Computed values

Within r²SCAN+rVV10, CaIn2Bi2 (Cmcm, no. 63) is found to have an atomic volume of 28.9 Å³/atom.
Ag2Cu3F8 (C2/m, no. 12) was studied in r2SCAN, where its bulk modulus B equals 42 GPa.